First-principles data

- a-InGaZnO4, In atom (with a share of the trapped electrons; neighbours O at 2.06, 2.31, 2.31 and 2.38 Å; nearest metal Zn at 2.86 Å; 1.63 Å from the defect) at an O vacancy (charge 0; the missing O was bonded to 3 In and 1 Zn; nearest metals Zn at 1.6 Å, In at 1.6 Å, In at 2.3 Å, In at 2.5 Å and Ga at 3.6 Å): HSE06 ΔSCF on r2SCAN geometries (remark: not checked against measurements; a learned potential made the glass) core-electron binding energy shift ΔCEBE of In 3d from the In mean in the defect-free film 0.07 eV